DFT results

A surface O atom (bonded to 2 Si, and to Y of the adsorbate; 1.7 Å below the adsorbate-free surface's top heavy atom) beside the adsorbed product of the step Y-O-H* + HfCl4 → Y-O-HfCl3* + HCl (earlier: YCp3 binds at O-H and loses Cp as CpH, then H2O replaces the grafted group's Cp with OH, releasing CpH (twice)) on α-cristobalite SiO2 (101) with silanol number α_OH = 4.9 nm⁻² (single silanols) (coverage 0.61 per nm²) was studied in PBEsol ΔSCF on r²SCAN+rVV10 geometries (remark: its lab check passed, but had no case like this; one OH had gained or lost an atom beforehand, which the equation doesn't show; the product may have lower forms), where its core-level O 1s binding energy (from the vacuum level of the adsorbate-free surface, calibrated to one measured line) equals 538.49 eV and its core-level O 1s binding-energy shift (relative to the substrate's own line) equals 0.55 eV.